First-principles data

[PET-OMat-S (machine-learned potential)] KEuPd5Zn5 [No. 35]: Voigt–Reuss–Hill shear modulus = 35.87 GPa, VRH Young's modulus = 93.34 GPa, Poisson's ratio (Voigt–Reuss–Hill average) = 0.301, v_L (polycrystal) = 4.033 km s⁻¹, transverse sound velocity v_t of the polycrystalline aggregate = 2.151 km s⁻¹, elastic Debye temperature θ_D = 269.4 K